First-principles data

At the MACE-MPA-0 (machine-learned potential) level, Sr2RuHfO6 in P4/mmm, #123 shows a minimum optical phonon frequency ω_min at the Γ point (imaginary modes negative) of -36.45 1/cm. At the DFT (PBEsol) level, fluorite-type CoSi2 in Fm-3m, #225 (uniaxially strained by +1% along [111], zero transverse strain) shows a minimum optical phonon frequency ω_min at the Γ point (imaginary modes negative) of 331.4 1/cm. At the DFT (PBEsol) level, GeSi5 in P2/m (at 1 GPa) shows a minimum optical phonon frequency ω_min at the Γ point (imaginary modes negative) of 76.77 1/cm. According to PBE+D3(BJ), In2Ga2SSe3 in P3m1, #156 has a minimum optical phonon frequency ω_min at the Γ point (imaginary modes negative) of 15.39 1/cm. At the DFT (PBEsol) level, a 2D slab of Ga2SeS (+4.5% in-plane biaxial strain) shows a minimum optical phonon frequency ω_min at the Γ point (imaginary modes negative) of 60.04 1/cm. According to PET-OMAD-S (machine-learned potential), Al4SbPS3 in P-6m2, #187 has a minimum optical phonon frequency ω_min at the Γ point (imaginary modes negative) of 24.86 1/cm. According to MACE-MPA-0 (machine-learned potential), CaZr2Pb2 in P4/nmm has a minimum optical phonon frequency ω_min at the Γ point (imaginary modes negative) of 29.79 1/cm. At the PET-OMat-S (machine-learned potential) level, alpha-Sn (+1.5% (001) biaxial strain) shows a minimum optical phonon frequency ω_min at the Γ point (imaginary modes negative) of 174.0 1/cm. According to DFT (PBEsol), Ni7Au in Fm-3m has a minimum optical phonon frequency ω_min at the Γ point (imaginary modes negative) of 104.7 1/cm. According to DFT (LDA), LaAsO4 in I41/amd, #141 (at 4 GPa) has a minimum optical phonon frequency ω_min at the Γ point (imaginary modes negative) of 33.51 1/cm, a mean clamped-ion dielectric constant of 3.714, an orientationally averaged refractive index in the long-wavelength limit of 1.927 and an optical birefringence (extraordinary minus ordinary) of 0.091. At the PW91 level, rutile HfO2 shows a minimum optical phonon frequency ω_min at the Γ point (imaginary modes negative) of 91.90 1/cm. At the DFT (LDA) level, Sn2ScTaO6 in P4/mmm, #123 shows a minimum optical phonon frequency ω_min at the Γ point (imaginary modes negative) of -202.4 1/cm and a mean clamped-ion dielectric constant of 7.933.